First-principles data

Formula	System	Theory	Remark	Result
isolated neutral C–Ne atom pair	lowest electronic state found, head-on collision, vs. center-of-mass energy	scalar-relativistic MP2	not checked against measurements	apsis of the collision at 1000 eV 0.2438 Å; apsis of the collision at 3000 eV 0.1331 Å
wurtzite GaN with Sr on 25% of the cation sites and Zr on 25% of the cation sites	stress-free, one quasi-random Ga24Sr12Zr12N48 cell, single domain	PBEsol	the same calculation in r2SCAN+rVV10 missed its lab check	d33 23.2 pm/V; d31 -8.4 pm/V; d15 -6.6 pm/V; effective d33,f of a film clamped by its substrate, along c 13.15 pm/V
amorphous Si$_3$N$_4$ surface with 4.3 NH$_2$ nm⁻² and 4.3 NH nm⁻²	reaction Ru(chd)(CO)3 → RuC9H8O3(NH2)* (in which the surface's Si-N bond parts, with what it took from the surface in brackets; Ru(chd)(CO)3 = tricarbonyl(1,3-cyclohexadiene)ruthenium) at a full inhibitor layer of butanal (bound by butanal → C4H8O*; 0.9 per nm²), lateral cell area: 1.16 nm²	HSE06-D3(BJ)//r2SCAN+rVV10	not checked against measurements; its edge-sharing tetrahedra may be unusually reactive; one patch of a glass that a learned potential made; the slab has a lower form	transition-state energy referenced to the reactants at infinite separation 0.44 eV; E$_a$ from the adsorbed state 1.34 eV; change in transition-state energy on inhibition, inhibited minus uninhibited, most favourable site on each surface -0.36 eV; ΔE, separated reactants → adsorbed products -0.01 eV
a-InZnO (In:Zn = 1:5)	Zn atom (neighbours O at 1.86, 1.94 and 1.98 Å; nearest metal Zn at 2.62 Å; 2.21 Å from the defect) at an O vacancy holding one H (charge 0; as H on metal; the missing O was bonded to 1 In and 2 Zn; nearest metals In at 1.7 Å, Zn at 2.2 Å, Zn at 2.5 Å, Zn at 2.6 Å and Zn at 3.1 Å)	HSE06 on r2SCAN geometries	a learned potential made the glass; this form is never the stable one in HSE06	s contribution to the local spin moment in the PAW sphere 0.003 electrons; spin-up minus spin-down p occupancy of the atom's PAW sphere 0.022 electrons; local d spin magnetization in the PAW sphere 0.016 electrons
gas-phase dissociative ionization e⁻ + EtCOMe → CH3CH2CO + CH3⁺ + 2 e⁻	parent molecule: 2-butanone	B2GP-PLYP-D3(BJ)//ωB97X-D3(BJ)	this method's mean absolute error is over its lab check's limit	E$_{th}$ (thermochemical, 0 K) 13.24 eV
symmetric tilt grain boundary (109)[010] of C11b-type MoSi$_2$	-	r²SCAN	-	nearest-neighbor Mo-Mo distance (shortest) 3.09 Å; shortest Mo–Si interatomic distance 2.34 Å; nearest-neighbor Si-Si distance (shortest) 2.28 Å
gas-phase reaction Mo(PhEt)2 → Mo(PhEt) + PhEt	PhEt: ethylbenzene	a collision-limit estimate on ωB97M-V//PBE0-D3(BJ)	not checked against measurements; unsure, as CCSD(T) disagrees	log₁₀ of the upper-bound high-pressure-limit rate coefficient in s⁻¹ at 200 °C -16.8; log₁₀ of the upper-bound high-pressure-limit rate coefficient in s⁻¹ at 300 °C -10.2; log₁₀ of the upper-bound high-pressure-limit rate coefficient in s⁻¹ at 400 °C -5.6
V_O at the 180° domain wall parallel to (100) in the polar orthorhombic Pca2₁ phase of Hf$_{0.5}$Zr$_{0.5}$O$_2$	with the tetragonal pattern reversed and the polar layers in register, cations ordered in planes that alternate along c, charge +1, defect at (0.25, 0.75, 0.25) of the non-polar parent's cell, 3-fold O site, one defect per 51 Å² of wall	PBEsol on r2SCAN+rVV10 geometries	not checked against measurements; the wall doesn't stay at some places; the wall slides freely from some places; uncorrected for its images' field, which can attract the wall	defect–domain-wall binding energy (positive = attractive) 0.527 eV
Sb adsorbed on free-standing monolayer 1T-SnSe$_2$	-	HSE06	a further charge may be stable; a charge is only barely stable	equilibrium charge state at midgap 1 e; highest thermodynamically stable charge state 2 e; most negative stable charge state 0.00 e
isolated neutral N–Cr atom pair	lowest electronic state found, head-on collision, vs. center-of-mass energy	scalar-relativistic PBE0	not checked against measurements	apsis of the collision at 1000 eV 0.350 Å; apsis of the collision at 3000 eV 0.2165 Å
polar Pca2₁ phase of Hf$_{0.5}$Zr$_{0.5}$O$_2$ with 3.12 cat.% Al and 3.12 cat.% Ta	unstressed, disorder represented by a single Hf$_{15}$Zr$_{15}$AlTaO$_{64}$ quasirandom cell	r2SCAN+rVV10	-	ECN of Ta 6.5; mean bond distance of Ta to its bonded neighbours 2.042 Å; ECN of O 3.4; mean bond distance of O to its bonded neighbours 2.125 Å
the gas-phase reaction HfEt2 → HfEt + Et	-	a collision-limit estimate on ωB97M(2)//PBE0-D3(BJ)	not checked against measurements	log₁₀ of the upper-bound high-pressure-limit rate coefficient in s⁻¹ at 200 °C -12.3; log₁₀ of the upper-bound high-pressure-limit rate coefficient in s⁻¹ at 300 °C -6.8; log₁₀ of the upper-bound high-pressure-limit rate coefficient in s⁻¹ at 400 °C -3.0
amorphous 1:1:2 indium-gallium-zinc oxide	O atom (bonded to 1 In and 3 Zn at 1.91 to 2.25 Å), undefected host, quenched structure no. 6	HSE06 on r2SCAN geometries	such values missed their lab check; a learned potential made the glass	¹⁷O quadrupole coupling constant (C_Q) 2.90 MHz
the reaction CH3CC* → CH2CC* + H* on Ni(111)	-	r2SCAN+rVV10//rev-vdW-DF2	the same calculation in rev-vdW-DF2 missed its lab check	activation energy from the adsorbed reactant 0.79 eV
Br-loss channel forming CuCl⁻ in DEA to gaseous CuClBr	-	B2GP-PLYP-D3(BJ)//ωB97X-D3(BJ)	not checked against measurements; the double hybrid and the other functionals disagree	E$_{th}$ (thermochemical, 0 K) 0.03 eV
amorphous SiOC (9 at.% C, no H, modeled as Si₄₂C₁₀O₆₄)	one H2O molecule, at one cell's limiting aperture, a ring window of 7 Si, 2 C and 5 O atoms, centered 1.54 Å from the closest atom of the undeformed glass, nearest contact H–O 1.69 Å	rev-vdW-DF2 on r2SCAN+rVV10 geometries	not checked against measurements; the glass is a bond-switching model; for the intact gas, which may also react with the glass	permeation barrier (highest point on the lowest-barrier path through the glass, relative to the free gas) 0.87 eV; activation energy for diffusion, from the most stable site to the top of the easiest path through the glass 1.38 eV